{"formula": "ordered GaTe0.5Se0.5", "case": "2D sheet, double layer, interlayer rotation 180°, Se at the Ga top site", "xc": "PBE+D3", "remark": "doubtful", "electron affinity [eV]": 3.65}
{"formula": "SnO2", "case": "sheet", "xc": "HSEsol", "electron affinity [eV]": 5.53}